DFT results

ferroelectric orthorhombic hafnium oxide, O_{i}–Ti_{Hf} center, charge -1, spin 1/2, about C1 symmetry, nucleus: O with 3 Hf at 2.06 to 2.15 Å, 2.44 Å from the atom with the most spin by PBEsol on HSE06 geometries (remark: this charge is never the stable one; the electron may be partly the host's own) => ¹⁷O hyperfine coupling (Axx + Ayy + Azz)/3 -5.70 MHz, anisotropic part b of the ¹⁷O hyperfine interaction (A∥ = a_iso + 2b) -8.34 MHz, ¹⁷O quadrupole coupling constant 1.50 MHz, site spin magnetisation (Voronoi-cell integration) 0.051 electrons
theta-alumina, Si_{Al}–Ga_{Al} center, charge 0, spin 1/2, on the Al site with 4 O at a mean 1.77 Å and the Al site with 4 O at a mean 1.77 Å, about C1 symmetry, nucleus: O with 2 Al at 1.82 to 1.83 Å and 1 Ga at 1.84 Å, 3.34 Å from the atom with the most spin by PBEsol on HSE06 geometries (remark: this charge is never the stable one) => ¹⁷O hyperfine coupling (Axx + Ayy + Azz)/3 -91.3 MHz, anisotropic part b of the ¹⁷O hyperfine interaction (A∥ = a_iso + 2b) -8.58 MHz, ¹⁷O quadrupole coupling constant 3.40 MHz, site spin magnetisation (Voronoi-cell integration) 0.063 electrons
monoclinic zirconia, Ta_{Zr}–Ge_{Zr} center, charge 0, spin 1/2, about C1 symmetry, nucleus: O with 1 Ge at 1.84 Å and 2 Zr at 2.07 to 2.17 Å, 1.84 Å from the atom with the most spin by PBEsol on HSE06 geometries (remark: this charge is never the stable one) => ¹⁷O hyperfine coupling (Axx + Ayy + Azz)/3 -46.1 MHz, anisotropic part b of the ¹⁷O hyperfine interaction (A∥ = a_iso + 2b) -13.2 MHz, ¹⁷O quadrupole coupling constant -3.65 MHz, site spin magnetisation (Voronoi-cell integration) 0.082 electrons
HfZrO4 (HZO) (Pc, monoclinic), Si_{Hf}–C_{O} center, polar orthorhombic phase, Hf and Zr in alternate (001) planes, charge -1, spin 1/2, on the O site with 2 Hf and 2 Zr at a mean 2.19 Å, about C1 symmetry, nucleus: O with 2 Zr at 2.12 to 2.26 Å and 2 Hf at 2.15 to 2.29 Å, 2.79 Å from the atom with the most spin by PBEsol on HSE06 geometries (remark: this charge is never the stable one) => ¹⁷O hyperfine coupling (Axx + Ayy + Azz)/3 -6.93 MHz, anisotropic part b of the ¹⁷O hyperfine interaction (A∥ = a_iso + 2b) -4.08 MHz, ¹⁷O quadrupole coupling constant -1.00 MHz, site spin magnetisation (Voronoi-cell integration) 0.032 electrons